* the reaction HCOOH* → HCOO* + H* on Ir(111) precovered with 1.2 (EtCp) per nm², 1.61 nm² cell: r²SCAN+rVV10//rev-vdW-DF2 (remark: not checked against measurements) reaction energy for separately adsorbed reactants and products -0.80 eV
* surface reaction CCHCH2O(ads) + O(ads) → CCHCHO(ads) + OH(ads) on Pt(111): r²SCAN+rVV10//rev-vdW-DF2 (remark: not checked against measurements) reaction energy for separately adsorbed reactants and products -0.54 eV
* hydroxylated wurtzite ZnO(10-10), with 3.0 terminal OH, 3.0 bridging OH and 3.0 H2O per nm², reaction O-H* + SiH(NMe2)3 → O-SiH(NMe2)2* + HNMe2 (first ligand exchange), 1.34 nm² cell: r²SCAN+rVV10 (remark: not checked against measurements; the by-product is still bonded) energy of reaction from isolated reactants to adsorbed products, before any product desorbs -0.58 eV, energy required to desorb the gaseous product 0.21 eV
* H2 dissociation (H2* → 2 H*) on Rh(111) with 4.0 preadsorbed CHC per nm², lateral cell area: 1.01 nm²: RPBE//rev-vdW-DF2 (remark: not checked against measurements; the surface itself rearranges; an adsorbed state may be short-lived) reaction energy for separately adsorbed reactants and products -0.81 eV